Computed values

formula; system; method; remark; signed vertical distance of P above the clean slab's top atoms [Å]; distance from the phosphorus atom to its nearest silicon neighbor [Å]; distance from the phosphorus atom to its nearest titanium neighbor [Å]; partial charge on P from Bader analysis [e]
P absorbed interstitially beneath the Si-terminated (021) surface of C49 TiSi2; axes a < c < b, 1.2 P atoms/nm², most stable site up to 2.37 Å deep; rev-vdW-DF2; "the real surface would probably be partly covered by its own adatoms; a host atom moved far off its site; metastable, as a structure with a displaced host atom lies over 1 eV lower"; -2.33; 2.22; 2.36; -1.47